First-principles data

crystal & symmetry & system & method & result \\
\hline
Cd4 In3 Mg1 & R-3m & - & DFT (PBEsol) & near-Fermi-level density of states (DOS, window half-width ≈ 0.2 eV) 0.397 states/eV per atom; elastic stiffness coefficient c11 47.92 GPa; elastic stiffness coefficient c12 45.41 GPa; elastic stiffness coefficient c13 42.93 GPa; elastic stiffness coefficient c33 57.97 GPa; elastic stiffness coefficient c44 -1.68 GPa \\
MoHf2Se3Te3 & P3m1 & - & DFT (r2SCAN) & near-Fermi-level density of states (DOS, window half-width ≈ 0.2 eV) 0.269 states/eV per atom \\
Co2 La3 Zn2 & C2/m & - & DFT (PBEsol) & near-Fermi-level density of states (DOS, window half-width ≈ 0.2 eV) 0.814 states/eV per atom \\
Pd8 Tl1 & I4/mmm & constrained to the Pd8Al lattice & DFT (r2SCAN) & near-Fermi-level density of states (DOS, window half-width ≈ 0.2 eV) 1.066 states/eV per atom \\